Formula	System	Theory	Remark	Isotropic ⁶⁷Zn hyperfine coupling [MHz]	Principal ⁶⁷Zn hyperfine value (smallest in size) [MHz]	Principal ⁶⁷Zn hyperfine value (middle in size) [MHz]	Principal ⁶⁷Zn hyperfine value (largest in size) [MHz]
amorphous Ga-Zn-O with Ga:Zn = 1:5	Zn atom (neighbours O at 1.95 and 2.00 Å; H at 1.64 Å; nearest metal Ga at 3.08 Å; 1.64 Å from the defect) at an O vacancy holding one H (charge 0; as H on metal; the missing O was bonded to 4 Zn; nearest metals Zn at 1.9 Å, Zn at 2.0 Å, Zn at 2.1 Å, Zn at 2.4 Å and Zn at 3.6 Å)	LAK on r2SCAN geometries	not checked against measurements; a learned potential made the glass; the isotropic part lacks core polarization; this form is never the stable one in HSE06	-16.9	-13.2	-18.0	-19.4